Computed values

| crystal | symmetry | case | functional | remark | result |
|---|---|---|---|---|---|
| SrZn₃ | Pmmn, no. 59 | Mg_{Zn} center (site 1 of 2), 8.33% Mg-doped | r2SCAN | - | D(E) averaged from about 0.4 eV below to about 0.4 eV above EF 0.453 states/eV per atom |
| TiSi | Cmmm, no. 65 | (100) face, 5.4 Å thick film | rVV10 | - | D(E) averaged from about 0.2 eV below to about 0.2 eV above EF 0.984 states/eV per atom |
| NpS₂ | P4/nmm, no. 129 | - | HSE06 | - | largest local magnetic moment (spin contribution) 3.531 Bohr magnetons |
| LiAgSO₄ | I4̄, no. 82 | (100) face, 5.1 Å thick film | HSE06 | - | CBM depth below vacuum 3.09 eV |
| chalcopyrite CdSiAs₂ | - | Au_{Cd} center, 1 in every 10 substituted | vdW-DF-cx | doubtful | M_tot per cell 0.283 Bohr magnetons; largest local magnetic moment (spin contribution) 0.040 Bohr magnetons |
| TiNb₂Mo₃ | Amm2, no. 38 | (010) face, 4.6 Å thick film | r2SCAN | - | γ_surf 2.54 J m-2 |
| epsilon-TaN | P6̄2m, no. 189 | Ag_{Ta} center (3-fold site), 5.56% Ag-doped | HSE06 | - | D(E) averaged from about 0.4 eV below to about 0.4 eV above EF 0.156 states/eV per atom |
| ordered GaSb₀.₅P₀.₅ | Pmc2₁, no. 26 | - | BEEF-vdW | - | calculated energy band gap 0.00 eV |
| YGe2TaO8 | I-4m2 | - | SevenNet-l3i5 (machine-learned potential) | - | formation energy per atom -2.36 eV per atom |
| RbCdIrCl₆ | P312, no. 149 | - | HSE06 | - | formation energy per atom -1.22 eV per atom |
| FrPbSb | C2/m, no. 12 | (110) face, 8.6 Å thick film | HISS | - | ionization energy 3.81 eV |
| Ca₂PdAl₃ | P6₃/mmc, no. 194 | Na_{Ca} center, 1 in every 12 substituted | HSE06 | - | substitution energy 0.92 eV |